Calculated properties

| crystal | space group | system | functional | largest local d moment surviving at long times in the paramagnet [μ_B] | highest instantaneous on-site magnetic moment of the d electrons [μ_B] |
|---|---|---|---|---|---|
| MnRhCoSi | F-43m | - | PBEsol+DMFT | 3.614 | 3.759 |
| TiMnAl2 (110) surface | P4/mmm | t_film = 3.9 Å | PBEsol+DMFT | 3.513 | 3.646 |
| PtNiCu2 | P4/mmm | neutral v_Pt center, 32 atoms per supercell | PBEsol+DMFT | 0.501 | 1.026 |
| V2CoAl | I4/mmm | - | PBEsol+DMFT | 0.283 | 1.887 |
| paramontroseite VO2 | Pnma | - | PBEsol+DMFT | 0.696 | 1.586 |
| Mg6VCrO8 | P4/mmm | neutral Va_Mg center (site 1 of 3), 32 atoms per supercell | PBEsol+DMFT | 2.950 | 3.053 |
| CoPdP | P4/nmm | Mn_Co center, 1 out of 8 | PBEsol+DMFT | 0.441 | 1.901 |
| Ca6VO8 | I4/mmm | neutral Ca_i center, 30 atoms per supercell | PBEsol+DMFT | 1.967 | 2.169 |